MoSi2 [I4/mmm], Nb migration by the interstitial mechanism by PBEsol on r2SCAN geometries (remark: not checked against measurements; may not be converged with the cell's size) => solution energy at the highest saddle (against bulk Nb) 8.78 eV
W [Pm-3n], Pd_{i} migration by optB86b-vdW on r2SCAN geometries (remark: not checked against measurements) => solution energy at the highest saddle (against bulk Pd) 7.56 eV